Computed values

HSE06 run on rutile TiO2 (space group P42/mnm), Ni on Ti's site, net spin 2 μB at charge +2 and 1 μB at charge +1 (remark: the same atoms are lower as another defect; the spin is unsure; one charge is never the lowest (negative U); depends on the cell's size) finished: mass-weighted displacement ΔQ between the charge states (+2/+1) = 3.35 amu^½ Å, largest displacement of an atom between the charge states (+2/+1) = 0.21 Å
r²SCAN+rVV10//rev-vdW-DF2 run on Al(CH3)2Cl* dissociating to Al(CH3)2* + Cl* on Al/Ni-terminated NiAl(110) at 2.4 acac/nm², 1.64 nm² cell, acac: acetylacetonate (remark: the same calculation in rev-vdW-DF2 missed its lab check on clean surfaces' barriers; the saddle has no imaginary mode on a rigid slab; the clean surface's cell may differ in width) finished: energy of the transition state less that on the clean surface, both relative to the gas = -0.07 eV
DD-PBE0 on HSE06 geometries run on wurtzite GaN (space group P63mc), Ca on Ga's site next to Mn on Ga's site, charge -1, spin 2, about Cs symmetry, nucleus: Ca with 4 N at 2.22 to 2.26 Å, part of the defect, 3.15 Å from the atom with the most spin (remark: the isotropic part lacks core polarization) finished: isotropic ⁴³Ca hyperfine coupling a = -0.05 MHz, axial ⁴³Ca hyperfine coupling b (A∥ = a + 2b) = -0.16 MHz
r²SCAN+rVV10 on r²SCAN geometries run on ScN (scandium nitride) (space group Fm-3m), decohesion between adjacent (211) planes, cut between atomic planes 0.92 Å apart, with Sc and N outermost on both sides (remark: not checked against measurements) finished: rigid work of separation (both faces together, unrelaxed) = 9.77 J/m², peak traction (in rigid separation, estimated at r2SCAN's peak opening) = 55.2 GPa
HSE06 run on oxygen interstitial close to the amorphous ZrO2/amorphous Al2O3 interface, 2.6 Å into the amorphous Al2O3 from interface 2, bonded to 2 Al + 1 O at charge +2, bonded to 3 Al at charge -2 (remark: one site in one model; a metastable level; the defect moves or rebonds away from this site; not converged with the cell's size; its depth differs with its charge; this method missed its lab check) finished: transition level above valence band of amorphous ZrO2 (-1/-2) = 1.76 eV, transition level below conduction band of amorphous ZrO2 (-1/-2) = 3.30 eV, transition level above valence band of amorphous Al2O3 (-1/-2) = 1.45 eV, transition level below conduction band of amorphous Al2O3 (-1/-2) = 3.99 eV
r²SCAN+rVV10 run on a regular Si-O bond near the interface of SiO2 on Si(001), 0.7 Å into the amorphous SiO2 from interface 1, total charge 0, reaction: among the atoms of Si-O + HCl, a step that breaks Cl-H and forms Si-Cl and O-H (remark: one path at one site in one model; not checked against measurements) finished: energy of the initial state relative to the neutral site alone and HCl in the gas = -0.44 eV, energy of the final state relative to the neutral site alone and HCl in the gas = 1.01 eV
PBEsol ΔSCF on HSE06 geometries run on SiO2 on the polar faces of 4H-SiC, Si atom (bonded to 3 C at 1.90 to 1.91 Å and 1 Si at 2.59 Å; 2.8 Å from the defect's centre; 0.5 Å into the 4H-SiC from the interface at the Si face (0001) of 4H-SiC) at an O vacancy with added 2 H (charge +2; 1.2 Å into the amorphous SiO2 from the interface at the Si face (0001) of 4H-SiC) in a stack (remark: atoms' shifts narrowly missed their lab check; one small model of the interface; the passivant doesn't stay bonded at the defect; the frozen core made Si's shifts 12% too large in test molecules) finished: core-level Si 2p binding-energy shift (relative to the same atom without the defect) = 0.56 eV, initial-state part of the Si 2p shift (relative to the same atom without the defect) = 0.97 eV, final-state (screening) part of the Si 2p shift (relative to the same atom without the defect) = -0.41 eV
r²SCAN run on amorphous phase of In-Ga-Zn-O with 4:1:1 cation stoichiometry, In atom (bonded to 5 O; 3.77 Å from the defect) at an O vacancy with one H 2.9 Å away (charge -1; as H on metal; the missing O was bonded to 3 In and 1 Zn; the metals nearest to the vacant site are In at 1.9 Å, In at 2.1 Å, Zn at 2.2 Å, In at 2.2 Å and In at 3.6 Å) (remark: not checked against measurements; a learned potential made the glass; it may ionize in a larger cell; metals trap two of the electrons, and in HSE06 such forms are almost never as stable as charge +1; without the cell's charged background, about 0.2 eV higher per unit of positive charge; with the core hole its sign may differ) finished: initial-state In 1s binding-energy shift (relative to its element's mean in the defect-free film) = 0.01 eV, initial-state In 1s binding-energy shift (relative to the same atom without the defect) = 0.04 eV
TASK on r²SCAN geometries run on GaP (F-43m) at a substitutional S doping level of 3.9×10²⁰ cm⁻³ (P-site dopant fraction x = 1.56%), periodic array of neutral dopants, at the undoped r2SCAN lattice, no spin-orbit coupling (remark: not checked against measurements) finished: band velocity relative to the undoped band's (corrected for the array's band folding, at the Fermi surface) = 0.99, spectral weight kept by the unfolded band (at the Fermi surface) = 86 %, share of the band on S (at the Fermi surface) = 3.1 %, share of the band on the replaced atom before doping (at the Fermi surface) = 0.6 %
r²SCAN+rVV10 run on H2 adsorbed on fluorinated bixbyite Y2O3(111), with 3.1 bridging F per nm², coverage 0.52 per nm², intact finished: net Bader charge on the adsorbate = 0.00 e, vacuum level shift on adsorption = -0.02 eV
B3LYP-D4/C-PCM run on fourth transition state in the aqueous cleavage of the Si-N bond of Si(NHSiH3)(NH2)2-NH2 (a cluster model of silicon nitride) by HF with HCl, 3 further explicit waters, etchant at 1 mol/L, its parts already together, associative path; at this point: Si-F forms finished: Si-N distance (bond to the leaving group) = 1.892 Å, magnitude of the imaginary frequency = 102 cm-1, Si-F distance (forming bond) = 2.728 Å, angle between the forming bond and the bond to the leaving group = 68 degrees
r²SCAN run on amorphous In-Ga-Zn oxide (In:Ga:Zn = 1:4:1), O atom (bonded to 3 Ga; 3.36 Å from the defect) at an O vacancy with one H 2.0 Å away (charge -1; as H on metal; the missing O was bonded to 1 In and 2 Ga; the metals nearest to the vacant site are Ga at 1.5 Å, In at 1.6 Å, Ga at 2.3 Å, Ga at 3.3 Å and Zn at 3.6 Å) (remark: such values missed their lab check; a learned potential made the glass; metals trap two of the electrons, and in HSE06 such forms are almost never as stable as charge +1) finished: quadrupole coupling C_Q of ¹⁷O = 5.43 MHz, field-gradient asymmetry η = 0.30